Calculations on the reaction Ru(EtCp)2 → C14H17Ru* + H* (by C-H scission; Ru(EtCp)2 = bis(ethylcyclopentadienyl)ruthenium) at a full inhibitor layer of acetylacetone (enol) (bound by Hacac → C5H7O2* + ½ H2; 3.3 per nm²) on bare Mo(110) (1.54 nm² cell) with rev-vdW-DF2//r2SCAN+rVV10 (remark: not checked against measurements) yield a TS energy relative to separated reactants of 2.15 eV, a transition-state energy relative to the adsorbed state of 2.72 eV, a shift of the transition-state energy by the inhibitor, inhibited less uninhibited surface, each at its best site of 4.84 eV and a ΔE, separated reactants → adsorbed products of 1.38 eV.

With optB88-vdW//rev-vdW-DF2, we obtain for the reaction Nb(CH3)3Cl2(g) + 3 SiH4(g) → NbSi2(s) + SiCl2(g) + 9/2 H2(g) + 3 CH4(g) (remark: this method missed its lab check, putting depositions too far uphill) a reaction energy from total electronic energies of -2.88 eV, a ΔG_rxn (200 °C, each gas at 1 bar) of -5.07 eV, a ΔG_rxn (300 °C, each gas at 1 bar) of -5.53 eV and a ΔG_rxn (400 °C, each gas at 1 bar) of -5.99 eV.

Calculations on MoO2Cl2 adsorbed on a full inhibitor layer of butanethiol (bound by BuSH + OH* → C4H9S* + H2O; 5.2 per nm²) on a-InGaZnO4 with an OH site density of 6.9 sites/nm² (1.16 nm² cell) with rev-vdW-DF2//r2SCAN+rVV10 (remark: not checked against measurements; one patch of a glass that a learned potential made; the slab has a lower form) yield an adsorption energy for molecular (undissociated) adsorption, negative if favorable of -0.36 eV.

With ωB97X-D3(BJ), we obtain for gaseous SeF5⁺ (singlet, cation of: selenium pentafluoride) a Hirshfeld charge on Se of 0.99 e, a min. signed Hirshfeld charge on one F atom of -0.03 e and a highest q_Hirshfeld among the F atoms of 0.02 e.

With r2SCAN+rVV10, we obtain for the etch step *NbF2 + *F → NbF3(g) (the Nb is an adatom, and takes F from the terrace) on Nb(110) whose terrace holds 0.8 F atoms per nm² (1.23 nm² cell) (remark: not checked against measurements; the open-shell product is less sure) an overall activation barrier including product desorption (maximum energy increase from any state to a subsequent one) of 4.57 eV.

Calculations on the reaction SiH2Cl2(g) + H* → SiH2Cl* + HCl(g) (exchange with a surface group; the two bonds swap partners) at a surface C atom on H-terminated 4H-SiC(000-1) (0.98 nm² cell) with RPBE//r2SCAN+rVV10 (remark: not checked against measurements) yield a reactant adsorption energy (negative if bound) of 0.14 eV, an overall reaction energy ΔE (isolated reactants → isolated products) of 1.02 eV, an energy of reaction with all products still adsorbed, relative to the isolated reactants of 1.01 eV and a gaseous product desorption energy of 0.01 eV.

Calculations on titanium replacing aluminum at the prismatic stacking fault on the (11-20) plane in AlN (P63mc) (with a shift of 1/2[1-101], charge +1) with PBEsol on r2SCAN geometries (remark: not checked against measurements) yield a segregation energy at the site closest to the fault plane (negative = bound) of -0.080 eV.

With r2SCAN+rVV10//rev-vdW-DF2, we obtain for CCH2CH2CCCH2CHC(ads) → CCH2CH2C(ads) + CCH2CHC(ads) on O-covered Ir(211), initial O coverage 3.7 atoms nm⁻² (1.09 nm² cell) (remark: not checked against measurements; the layer rearranges into a higher form than its reference, and a lower one may exist) a reaction energy relative to isolated adsorbed species, without coadsorbate interactions of -0.64 eV.

With ωB97M-V//r2SCAN+rVV10, we obtain for the reaction O-[C3H9Si]* + HfCp2Me2 → O-Hf(C5H5)2Me* + [C3H9Si]Me (HfCp2Me2 = bis(cyclopentadienyl)dimethylhafnium) at a full inhibitor layer of (dimethylamino)trimethylsilane (bound by SiMe3(NMe2) + H* → SiC3H9* + C2H7N; 2.8 per nm²), less one molecule per cell, on a-SiO2 with an OH site density of 4.1 sites/nm² (1.45 nm² cell) (remark: not checked against measurements; one patch of a glass that a learned potential made; the slab has a lower form) a ΔE, separated reactants → adsorbed products of -0.44 eV.

Calculations on the C11b MoSi2(110) / about 10 Å of melt-quenched TiN / C11b MoSi2(110) junction (the lowest in energy of 3 small samples, listed from the bottom up, close-packed rows parallel) with r2SCAN (remark: this method missed its lab check; a learned potential made the glass) yield a rigid W_sep at the weakest rigid cut of 2.63 J m-2, a relaxed work of separation at the weakest rigid cut of 1.45 J m-2, a rigid work of separation (between the lower MoSi2 and the TiN) of 3.50 J/m² and a rigid work of separation (between the TiN and the upper MoSi2) of 2.63 J/m².

With BEEF-vdW on rescaled rev-vdW-DF2 geometries, we obtain for W in place of one Si atom in the top plane of the Si-terminated IrSi(011) surface (axes b < a < c) (remark: the same calculation in rev-vdW-DF2 missed its lab check on pure metals) an E_f(W_Si) with respect to solid W and Si of 2.97 eV.

With r2SCAN, we obtain for zinc blende AlN with Zn on 8.33% of the cation sites and Ta on 4.17% of the cation sites (stress-free, one quasi-random Al42Zn4Ta2N48 cell) (remark: not checked against measurements) a unit-cell parameter a of 4.410 Å.

With ωB97M-V//ωB97X-D3(BJ), we obtain for the gas-phase reaction SnCl2I⁻ → SnCl2⁻ + I (remark: not checked against measurements) a dissociation energy at 0 K of 3.11 eV.

Calculations on Na on Si's site in beta-Si3N4 (P63/m) (charge -3, no free-carrier scattering, averaged over directions) with PBEsol (partly with r2SCAN force constants) + T-matrix and Boltzmann transport (remark: the same calculation in r2SCAN missed its lab check on dopants that give free carriers; the defect's scattering is probably a little low; rough, as it's largely extrapolated to long waves; this method makes the pure crystal's conductivity far too high) yield a lattice thermal conductivity at 300 K for a defect concentration of 1 × 10²¹ cm⁻³ of 17.2 W m-1 K-1.

Calculations on the gas-phase dissociation CuCp(C2H4) → Cu(C2H4) + Cp with ωB97M-V//ωB97X-D3(BJ) (remark: not checked against measurements) yield a bond dissociation energy at 0 K of 3.78 eV.

Calculations on the reaction Ru(cymene)(chd) → C16H21Ru* + H* (by C-H scission; Ru(cymene)(chd) = (1,3-cyclohexadiene)(p-cymene)ruthenium) at a full inhibitor layer of acetic acid (bound by AcOH → C2H3O2* + ½ H2; 7.6 per nm²) on bare Ru(0001) (1.57 nm² cell) with rev-vdW-DF2//r2SCAN+rVV10 (remark: not checked against measurements; from a constrained structure, not a true saddle; the inhibitors move aside, over an unknown barrier) yield a TS energy relative to separated reactants of 4.38 eV, a transition-state energy relative to the adsorbed state of 4.86 eV and a shift of the transition-state energy by the inhibitor, inhibited less uninhibited surface, each at its best site of 6.21 eV.